Computed values

crystal  symmetry  system  functional  calculated electronic band gap [eV]  measured
orthorhombic Mo4Co3Ir  Pmm2  pressure: 4 GPa  LDA  0.00  -
rhombohedral Hg2Mg5S4Se3  R3m  (11-20) in-plane biaxial strain of +4.5%  BLYP  0.18  -
monoclinic PbWO4  C2/c  lattice parameters set to CeWO4 values  HISS  2.76  unstrained PbWO4 (scheelite, I41/a): band gap = 3.9 eV
tetragonal XeF2  I4/mmm  +1.5% [001] uniaxial strain, lateral dimensions fixed  HSE06+D3  4.81  -
PtCo2Pd  P3m1  on the lattice of FeCo2Pd  rMS-RPBEl  0.00  -
orthorhombic Mg3YTe4  Cmmm  (001) in-plane biaxial strain of +2%  PBEsol  0.00  -
CrB-type NbB  Cmcm  (010) in-plane biaxial strain of +2%  PBEsol  0.00  unstrained NbB (B_f, Cmcm): band gap = 0 eV (a metal, no gap)
NiIrCu6  P4/mmm  -1% biaxial strain in the (001) plane  SOGGA  0.00  -
Zn3InAlS6  R3  -  evGW0@PBEsol  3.39  -
chalcopyrite AgInSe2  I-42d  uniaxial [001] strain of +1.6%  HSE06  0.99  unstrained AgInSe2 (I-42d): band gap = 1.18 eV
trigonal BaSrSe2O8  P-3m1  -  HSE06  6.02  -
trigonal NbMo3Se5Te3  P3m1  -  LDA  0.00  -